{"compound": "trigonal HgCdSSe", "space_group": "P3m1, no. 156", "method": "PET-OMat-S (machine-learned potential)", "G_VRH [GPa]": 15.49, "Young's modulus (Voigt–Reuss–Hill average) [GPa]": 41.82, "elastic stiffness constant C11 [GPa]": 67.58, "elastic stiffness constant C12 [GPa]": 38.77, "elastic stiffness constant C13 [GPa]": 31.65, "elastic stiffness constant C33 [GPa]": 78.85}
{"compound": "monoclinic WZn2O4", "space_group": "C2/c, no. 15", "method": "PET-MAD-S 1.6 (machine-learned potential)", "G_VRH [GPa]": 41.07, "Young's modulus (Voigt–Reuss–Hill average) [GPa]": 106.3, "νH": 0.295, "longitudinal sound velocity vl (polycrystalline) [km s⁻¹]": 4.592, "S-wave velocity of the polycrystalline material [km s⁻¹]": 2.477, "Debye temperature (elastic) [K]": 346.4}
{"compound": "orthorhombic CoZrMg", "space_group": "Cmcm, no. 63", "method": "EAM (force field)", "remark": "doubtful: it relaxed to a cell whose proportions differ from the given one's by over 8%", "G_VRH [GPa]": 37.39, "Young's modulus (Voigt–Reuss–Hill average) [GPa]": 99.78, "νH": 0.334, "longitudinal sound velocity vl (polycrystalline) [km s⁻¹]": 5.276, "S-wave velocity of the polycrystalline material [km s⁻¹]": 2.633, "Debye temperature (elastic) [K]": 336.2}
{"compound": "CsRbPdSe2", "space_group": "Imm2", "method": "PET-OMAD-S (machine-learned potential)", "G_VRH [GPa]": 12.65, "Young's modulus (Voigt–Reuss–Hill average) [GPa]": 32.97, "νH": 0.303, "longitudinal sound velocity vl (polycrystalline) [km s⁻¹]": 2.894, "S-wave velocity of the polycrystalline material [km s⁻¹]": 1.539, "Debye temperature (elastic) [K]": 164.8}
{"compound": "monoclinic In2Rb2As2O", "space_group": "C2/m, no. 12", "method": "r2SCAN", "G_VRH [GPa]": 18.64, "Young's modulus (Voigt–Reuss–Hill average) [GPa]": 46.15, "νH": 0.238, "longitudinal sound velocity vl (polycrystalline) [km s⁻¹]": 3.348, "S-wave velocity of the polycrystalline material [km s⁻¹]": 1.964, "Debye temperature (elastic) [K]": 214.0}
{"compound": "orthorhombic AuPd5", "space_group": "Cmmm, no. 65", "method": "EAM (force field)", "G_VRH [GPa]": 43.19, "Young's modulus (Voigt–Reuss–Hill average) [GPa]": 120.2, "νH": 0.392, "longitudinal sound velocity vl (polycrystalline) [km s⁻¹]": 4.260, "S-wave velocity of the polycrystalline material [km s⁻¹]": 1.797, "Debye temperature (elastic) [K]": 244.8}
{"compound": "monoclinic TiTa3C3Si", "space_group": "Cm, no. 8", "method": "PET-OMat-S (machine-learned potential)", "G_VRH [GPa]": 104.7, "Young's modulus (Voigt–Reuss–Hill average) [GPa]": 260.9, "νH": 0.246, "longitudinal sound velocity vl (polycrystalline) [km s⁻¹]": 5.542, "S-wave velocity of the polycrystalline material [km s⁻¹]": 3.217, "Debye temperature (elastic) [K]": 447.1}
{"compound": "monoclinic GdSbO4", "space_group": "P2/c, no. 13", "method": "r2SCAN", "G_VRH [GPa]": 73.62, "Young's modulus (Voigt–Reuss–Hill average) [GPa]": 186.3, "maximum spin magnetic moment on a single atom [μ_B]": 6.916, "νH": 0.266, "longitudinal sound velocity vl (polycrystalline) [km s⁻¹]": 5.603, "S-wave velocity of the polycrystalline material [km s⁻¹]": 3.165}
{"compound": "SrGeSe3", "space_group": "C2/m", "method": "PET-MAD-S 1.6 (machine-learned potential)", "G_VRH [GPa]": 15.17, "Young's modulus (Voigt–Reuss–Hill average) [GPa]": 39.07, "νH": 0.287, "longitudinal sound velocity vl (polycrystalline) [km s⁻¹]": 3.298, "S-wave velocity of the polycrystalline material [km s⁻¹]": 1.801, "Debye temperature (elastic) [K]": 196.5}
{"compound": "Ag3PSe4", "space_group": "Pmn21", "method": "r2SCAN", "G_VRH [GPa]": 12.66, "Young's modulus (Voigt–Reuss–Hill average) [GPa]": 34.54, "νH": 0.365, "longitudinal sound velocity vl (polycrystalline) [km s⁻¹]": 3.223, "S-wave velocity of the polycrystalline material [km s⁻¹]": 1.488, "Debye temperature (elastic) [K]": 172.2}
{"compound": "hexagonal Rb2K4SbBi", "space_group": "P-6m2, no. 187", "method": "LDA", "G_VRH [GPa]": 6.07, "Young's modulus (Voigt–Reuss–Hill average) [GPa]": 15.97, "elastic stiffness constant C11 [GPa]": 26.00, "elastic stiffness constant C12 [GPa]": 15.09, "elastic stiffness constant C13 [GPa]": 3.55}
{"compound": "TaMo2W6", "space_group": "Imm2", "method": "SevenNet-0 (machine-learned potential)", "G_VRH [GPa]": 29.41, "Young's modulus (Voigt–Reuss–Hill average) [GPa]": 85.12, "highest Gamma-point phonon wavenumber of the calculated cell [cm^-1]": 181.1, "mixing enthalpy with respect to I4/mmm TaW8 and I4/mmm TaMo8 [meV/atom]": -4.950, "νH": 0.447, "longitudinal sound velocity vl (polycrystalline) [km s⁻¹]": 4.291}
{"compound": "monoclinic PbSn2Sr3Ba3Ge3", "space_group": "C2, no. 5", "method": "PET-OMAD-S (machine-learned potential)", "G_VRH [GPa]": 16.64, "Young's modulus (Voigt–Reuss–Hill average) [GPa]": 42.11, "highest Gamma-point phonon wavenumber of the calculated cell [cm^-1]": 167.3, "mixing enthalpy with respect to Amm2 BaSrSnGe and Amm2 BaSrPbGe [meV/atom]": 0.064, "νH": 0.266, "longitudinal sound velocity vl (polycrystalline) [km s⁻¹]": 3.068}
{"compound": "Mo5S7SeTe2", "space_group": "Cm", "method": "SevenNet-l3i5+D3(BJ) (machine-learned potential)", "G_VRH [GPa]": 22.10, "Young's modulus (Voigt–Reuss–Hill average) [GPa]": 59.40, "νH": 0.344}
{"compound": "LiFeHfTiO6", "space_group": "R3", "method": "r2SCAN", "G_VRH [GPa]": 64.19, "Young's modulus (Voigt–Reuss–Hill average) [GPa]": 168.3, "elastic stiffness constant C11 [GPa]": 283.1, "elastic stiffness constant C12 [GPa]": 131.0, "elastic stiffness constant C13 [GPa]": 75.46, "elastic stiffness constant C33 [GPa]": 225.9}
{"compound": "La2AgAuSi2", "space_group": "C2/m", "method": "PET-OMAD-S (machine-learned potential)", "G_VRH [GPa]": 37.61, "Young's modulus (Voigt–Reuss–Hill average) [GPa]": 98.22, "highest Gamma-point phonon wavenumber of the calculated cell [cm^-1]": 285.7, "νH": 0.306, "longitudinal sound velocity vl (polycrystalline) [km s⁻¹]": 4.127, "S-wave velocity of the polycrystalline material [km s⁻¹]": 2.184}